When the etch step (*CH2)2(*O)SiF + HF(g) → (*CH2)2SiF2 + *OH (HF breaking the Si-O back bond; CH2 in place of two of the site's O neighbours) on OH-terminated SiO2(101) (α-cristobalite, single silanols, 4.9 OH nm⁻²) (supercell cross-section 1.63 nm²) is calculated with HSE06-D3(BJ)//r2SCAN+rVV10, the computed HOMO–LUMO gap of the thin slab before the step, including surface states is 7.11 eV, the slab HOMO energy vs. vacuum before the reaction step is -8.38 eV, the position of the slab's lowest empty level prior to reaction, with the vacuum level set to zero is -1.28 eV, the computed transition-state bandgap of the thin slab with surface states is 7.25 eV and the computed electronic band gap of the product-adsorbed thin slab, with surface states included is 7.42 eV.